compound & space group & system & method & remark & result & experiment \\
\hline
HfNbCS & P63mc & - & RPA@r²SCAN & - & relative energy vs. P-6m2 ordering 3.768 meV atom⁻¹ & - \\
CS2 & P42/mnm & at 3 GPa & HSE06+D3 & - & lattice parameter a 4.843 angstrom; unit-cell edge length c 5.610 angstrom; ρ 1.921 g cm⁻³; mean NN distance 1.536 angstrom; min. C–1NN distance 1.536 angstrom; maximum distance from C to its first-shell neighbors 1.536 angstrom & CS2 (Cmce) at ambient pressure: density 1.554 g/cm³ \\
EuCo4P3 & P4/mmm & on the lattice of EuCu4P3 & optPBE-vdW & - & calculated energy band gap 0.00 eV & - \\
MgZn3SeTe3 & Amm2, no. 38 & - & PET-OMat-S (machine-learned potential) & - & lowest optical phonon frequency at Γ (imaginary shown as negative) 37.10 cm⁻¹ & - \\
C10H12O8 & P-1, no. 2 & at p = 1.5 GPa & rVV10 & doubtful & direction-averaged hole mass mh (harmonic mean) 4.764 m0 & - \\
cubic perovskite rubidium calcium hydride & - & - & HSE03 & - & calculated smallest direct gap 4.216 eV; direction-averaged hole mass mh (harmonic mean) 1.780 m0 & - \\
Cs2CuAsCl6 & Fm-3m, no. 225 & - & GAM & - & V/N 28.5 Å3/atom & - \\
Sc2AlBN4 & Pm & on the lattice of Ga2AlBN4 & r²SCAN & - & direction-averaged hole mass mh (harmonic mean) 0.915 m0 & - \\